Within r2SCAN with spin-orbit coupling, tausonite (strontium titanium trioxide) is found to have a split-off energy Δ0 at the VBM in r²SCAN of 0.019 eV, a valence-band-edge spin splitting calculated with r²SCAN of 0.000 meV, a r²SCAN linear spin-splitting constant α_VBM of 0.00 eV Å, a proportion of Rashba-type spin texture at the VB edge calculated with r²SCAN of 0.00 % and a conduction-band split-off energy (r2SCAN) of 0.029 eV.